| Crystal | Space group | Functional | Remark | Largest atomic moment [μB] | Magnetisation [T] | Size of the spin polarisation at Fermi level [%] | Lead of parallel spins over the best other order [meV per magnetic atom] |
|---|---|---|---|---|---|---|---|
| Ho$_2$Co$_2$Al | Immm | r²SCAN | 4f moments left out | 1.12 | 0.00 | 0.00 | -16 |
| MnFe$_3$BTe$_2$Cl$_2$ | P3m1 | r²SCAN | the magnetic order is undecided | 4.47 | 0.10 | 7 | -1 |